Computed values

H adatom on Mo(110) precovered with 7.1 CH3 per nm², 1.12 nm² cell / rev-vdW-DF2 / shortest bond from adsorbate H to surface Mo 1.90 Å